crystal	space group	theory	remark	result
bromine(I) chloride	Aem2	r2SCAN+rVV10	-	density 3.41 g/cm3; crystal binding energy relative to isolated atoms 1.51 eV atom⁻¹
Pr2BiN	P4/nmm	r2SCAN+rVV10	4f moments left out	magnetic moment 0.00 Bohr magnetons per atom